Calculated properties

bare Cu(111), ordered monolayer of the phosphonic acid C6H7O3P (R-PO(OH)2 → RPO3* + H2, R = phenyl), 3.64 molecules per nm², 1 per cell
functional: optB88-vdW on rev-vdW-DF2 geometries
remark: not checked against measurements; noisy by about 0.05 eV
bare-substrate work function: 5.08 eV

clean Mo(110) single-crystal surface, ordered monolayer of the phosphonic acid C4H11O3P (R-PO(OH)2 → RPO3* + H2, R = butyl), 4.77 × 10¹⁴ molecules/cm², 1 per cell
functional: optB88-vdW on rev-vdW-DF2 geometries
remark: not checked against measurements; noisy by about 0.05 eV
bare-substrate work function: 4.84 eV

bare W(110), ordered monolayer of the carboxylic acid C3H6O2 (R-COOH → RCOO* + ½ H2, R = ethyl), 3.54 molecules per nm², 1 per cell
functional: rev-vdW-DF2
remark: not checked against measurements
bare-substrate work function: 5.06 eV